DFT-r2SCAN gives a neutral F interstitial in SrGeF6 (R-3) (32-atom cell, from the pure elements) a formation energy E_f of 0.57 eV.
PET-OMat-S (machine-learned potential) gives neutral V_{Cs} (10-fold site) in Cs3CdCl5 (I4/mcm) (36 atoms per supercell, pure elements as reference) a formation energy E_f of 4.01 eV.
DFT-r2SCAN gives neutral V_{Ca} (12-fold site) in Ca3Pt2Ga9 (C2/m) (28 atoms per supercell, pure elements as reference) a formation energy E_f of 2.28 eV.
r2SCAN+rVV10 predicts that neutral Ta_{i} in lutetium tantalate (LuTaO4) (P2_1/c) (48 atoms per supercell, pure elements as reference) has a formation energy E_f of 5.24 eV.
DFT-r2SCAN predicts that neutral Y_{Mg} in MgY2S4 (Cmc2_1) (28 atoms per supercell, pure elements as reference) (remark: doubtful: it includes the strain energy of another functional's geometry) has a formation energy E_f of -1.20 eV.
DFT (LDA) gives neutral Ga_{P} (site 4 of 5) in ordered GaP0.625Sb0.375 (Pm) (32 atoms per supercell, pure elements as reference) (remark: doubtful: it includes the strain energy of another functional's geometry) a formation energy E_f of 1.63 eV.
LAK predicts that neutral Nb_{Hf} in Hf2NbC3 (P-3m1) (24 atoms per supercell, pure elements as reference) (remark: doubtful: it includes the strain energy of another functional's geometry) has a formation energy E_f of 0.79 eV.
TM gives neutral V_{Fe} (site 4 of 4) in Fe15Si (Pm-3m) (supercell of 32 atoms, under iron-rich conditions) (remark: doubtful: it includes the strain energy of another functional's geometry) a formation energy E_f of 2.54 eV.